First-principles data

Q: What does r2SCAN meta-GGA give for Sr2CuAgN (strontium copper silver nitride) (P4/mmm, #123)?
A: The average atomic basin volume of strontium from Bader analysis is 19.5 Å^3, the average atomic basin volume of copper from Bader analysis is 19.2 Å^3, the average atomic basin volume of silver from Bader analysis is 34.8 Å^3 and the average atomic basin volume of nitrogen from Bader analysis is 15.8 Å^3.

Q: What does r²SCAN+rVV10 give for ordered Mg0.5Hg0.5Te (I-42d, #122)?
A: The average atomic basin volume of magnesium from Bader analysis is 7.6 Å^3, the average atomic basin volume of mercury from Bader analysis is 29.7 Å^3 and the average atomic basin volume of tellurium from Bader analysis is 49.4 Å^3.

Q: What does r²SCAN+rVV10 give for Ba2BeAs2 (barium beryllium arsenide) (Ibam, #72)?
A: The average atomic basin volume of barium from Bader analysis is 29.1 Å^3, the average atomic basin volume of beryllium from Bader analysis is 3.4 Å^3 and the average atomic basin volume of arsenic from Bader analysis is 40.1 Å^3.

Q: What does r²SCAN+rVV10 give for C3H2O4 (P41212, #92)?
A: The average atomic basin volume of carbon from Bader analysis is 5.1 Å^3, the average atomic basin volume of hydrogen from Bader analysis is 5.9 Å^3 and the average atomic basin volume of oxygen from Bader analysis is 16.5 Å^3.

Q: What does r2SCAN meta-GGA give for intermetallic Y3Rh2PtSn3 (P-62m, #189)?
A: The average atomic basin volume of yttrium from Bader analysis is 15.3 Å^3, the average atomic basin volume of rhodium from Bader analysis is 25.7 Å^3, the average atomic basin volume of platinum from Bader analysis is 24.2 Å^3 and the average atomic basin volume of tin from Bader analysis is 23.2 Å^3.

Q: What does r2SCAN meta-GGA give for LaFeCoGe2 (lanthanum iron cobalt germanide) (I-4m2, #119)?
A: The average atomic basin volume of lanthanum from Bader analysis is 21.3 Å^3, the average atomic basin volume of iron from Bader analysis is 13.8 Å^3, the average atomic basin volume of cobalt from Bader analysis is 14.4 Å^3 and the average atomic basin volume of germanium from Bader analysis is 20.0 Å^3.

Q: What does r²SCAN+rVV10 give for C14H12BrNO (P-1)?
A: The average atomic basin volume of carbon from Bader analysis is 10.1 Å^3, the average atomic basin volume of hydrogen from Bader analysis is 6.0 Å^3, the average atomic basin volume of oxygen from Bader analysis is 17.6 Å^3, the average atomic basin volume of nitrogen from Bader analysis is 13.2 Å^3 and the average atomic basin volume of bromine from Bader analysis is 35.0 Å^3.

Task: estimate the r2SCAN meta-GGA result for intermetallic Nb6PtCu (Pm-3, #200).
Answer: average atomic basin volume of niobium from Bader analysis 16.1 Å^3, average atomic basin volume of platinum from Bader analysis 22.9 Å^3 and average atomic basin volume of copper from Bader analysis 16.3 Å^3

Q: What does r2SCAN meta-GGA give for intermetallic NiRh6Ir2 (P-1, #2)?
A: The average atomic basin volume of nickel from Bader analysis is 10.2 Å^3, the average atomic basin volume of rhodium from Bader analysis is 13.6 Å^3 and the average atomic basin volume of iridium from Bader analysis is 15.3 Å^3.

Q: What does r2SCAN meta-GGA give for ScPd9Te2 (scandium palladium telluride) (P4/mmm, #123)?
A: The average atomic basin volume of scandium from Bader analysis is 9.9 Å^3, the average atomic basin volume of palladium from Bader analysis is 16.5 Å^3 and the average atomic basin volume of tellurium from Bader analysis is 19.3 Å^3.

Q: What does r2SCAN meta-GGA give for TiGeO4 (Cmmm)?
A: The average atomic basin volume of titanium from Bader analysis is 6.7 Å^3, the average atomic basin volume of germanium from Bader analysis is 6.1 Å^3 and the average atomic basin volume of oxygen from Bader analysis is 11.6 Å^3.

Q: What does r2SCAN meta-GGA give for TiPdZn6 (P4/mmm)?
A: The average atomic basin volume of titanium from Bader analysis is 11.1 Å^3, the average atomic basin volume of palladium from Bader analysis is 17.8 Å^3 and the average atomic basin volume of zinc from Bader analysis is 14.1 Å^3.